Task: estimate the PBE result for a neutral In vacancy in AgZn2InSe4 in P1 (32-atom cell).
Answer: mean outward NN displacement Δr around the defect -0.283 angstrom and maximum atomic displacement in the host lattice 0.677 angstrom

Q: What does r2SCAN give for a neutral P vacancy (next to 3 Al and 1 In) in InAl4P3As2 in Cm (30-atom cell)?
A: The mean outward NN displacement Δr around the defect is -0.163 angstrom and the maximum atomic displacement in the host lattice is 0.728 angstrom.

Task: estimate the PBEsol result for a neutral Se vacancy defect (site 2 of 2) in Cd₂SeS in P-4m2, no. 115 (24-atom cell).
Answer: mean outward NN displacement Δr around the defect -0.287 angstrom and maximum atomic displacement in the host lattice 0.924 angstrom

Task: estimate the PBEsol result for a neutral Ge vacancy (site 1 of 5) in Ge5SiN8 in Pm (28-atom cell).
Answer: mean outward NN displacement Δr around the defect 0.073 angstrom and maximum atomic displacement in the host lattice 0.196 angstrom

Q: What does PBE+D3(BJ) give for a neutral W vacancy (site 2 of 4) in W4S3Se5 in P3m1 (36-atom cell)?
A: The mean outward NN displacement Δr around the defect is -0.013 angstrom and the maximum atomic displacement in the host lattice is 0.116 angstrom.

Q: What does PBEsol give for a neutral As vacancy defect (next to 2 Al and 2 Ga) in GaAl₂As₃ in Imm2, no. 44 (30-atom cell)?
A: The mean outward NN displacement Δr around the defect is -0.269 angstrom and the maximum atomic displacement in the host lattice is 0.354 angstrom.

Task: estimate the PBEsol result for a neutral Hf vacancy defect in FeB-type HfSi (32-atom cell).
Answer: mean outward NN displacement Δr around the defect -0.084 angstrom and maximum atomic displacement in the host lattice 0.119 angstrom

Task: estimate the PBE+D3(BJ) result for neutral antisite Te on the Ti sublattice in WTiS₂Te₂ in P-6m2, no. 187 (24-atom cell).
Answer: mean outward NN displacement Δr around the defect 0.175 angstrom and maximum atomic displacement in the host lattice 0.182 angstrom

Q: What does r2SCAN give for a neutral O vacancy defect (site 4 of 4) in VNb₂TaO₈ in Cmm2, no. 35 (24-atom cell)?
A: The mean outward NN displacement Δr around the defect is 0.062 angstrom and the maximum atomic displacement in the host lattice is 0.192 angstrom.

Q: What does r2SCAN+D3(BJ) give for a neutral Zr vacancy defect (next to 6 Se) in Zr₂Pt₃S₃Se₇ in P3m1, no. 156 (45-atom cell)?
A: The mean outward NN displacement Δr around the defect is -0.049 angstrom and the maximum atomic displacement in the host lattice is 0.217 angstrom.

Task: estimate the r2SCAN result for a neutral Ti vacancy (site 2 of 2) in Pb3Ti2SnO9 in P4mm (30-atom cell).
Answer: mean outward NN displacement Δr around the defect 0.128 angstrom and maximum atomic displacement in the host lattice 0.356 angstrom

Task: estimate the PBEsol result for a neutral N vacancy defect (next to 3 Ga and 1 In) in InGaN₂ in R3m, no. 160 (28-atom cell).
Answer: mean outward NN displacement Δr around the defect 0.053 angstrom and maximum atomic displacement in the host lattice 0.334 angstrom